Simulation summary

Calculations on Hf2S3Se (P3m1) with PET-OMAD-S+D3(BJ) (machine-learned potential) yield a volume of 20.8 Å³/atom.
With GFN1-xTB (tight binding), we obtain for wurtzite SiGe an elastic constant C44 of 29.74 GPa, a Poisson's ratio (Hill average) of 0.285, a Vickers hardness (empirical estimate) of 5.751 GPa, a longitudinal speed of sound in a polycrystal of 5.919 km/s, a transverse speed of sound in a polycrystal of 3.248 km/s and an elastic Debye temperature of 378.2 K.
Calculations on BaSrPdO3 (Imm2) with r2SCAN yield a computed band gap of 0.67 eV.
With PBEsol, we obtain for CuPt-ordered In2AsSb (remark: doubtful) a density of states within about 0.2 eV of the Fermi level of 0.027 states/eV per atom.
Calculations on LAO (Imma) ([100]–[010] shear strain: +1.12%) with PBEsol yield a computed band gap of 3.82 eV. In experiments on unstrained LaAlO3 (perovskite, R-3c), the band gap is 5.6 eV.
Calculations on AuPb4 (Ccce) (+4.5% shear strain between [100] and [001]) with PBEsol (remark: doubtful) yield an energy relative to the unstrained cell of 2.242 meV/atom.
Calculations on ScBi2FeO6 (R3) with RPBE (remark: doubtful: it includes the strain energy of another functional's geometry) yield an energy of formation of -1.64 eV/atom.
Calculations on SiSn (P-6m2) with LDA yield a shear modulus (Hill average) of 35.92 GPa, a Young's modulus (Hill average) of 90.82 GPa, an elastic constant C11 of 117.6 GPa, an elastic constant C12 of 42.14 GPa, an elastic constant C13 of 29.64 GPa and an elastic constant C33 of 140.2 GPa.
Calculations on Co2CS (Pmn2_1) (in the Co2CSe lattice) with PBE yield a mean distance to the nearest neighbour of 2.005 Å and a mean distance from the S site to its 4 nearest neighbours of 2.343 Å.
Calculations on Cu2InAlO4 (P-3m1) (+3.6% uniaxial deformation along [1-100], cell otherwise fixed) with PBE yield an energy relative to the unstrained cell of 8.278 meV/atom and a uniaxial stress, positive in tension of 5.762 GPa.
With PET-MAD-S 1.6 (machine-learned potential), we obtain for HfCrFe2 (P4/mmm) ([001] axis strained uniaxially by -2.4%) (remark: without LO-TO splitting) a top optical phonon of 293 cm-1.
With PBEsol, we obtain for stannite-type Cu2CdSiTe4 ([110] axis strained uniaxially by +1.6%) a volume of 27.6 Å³/atom.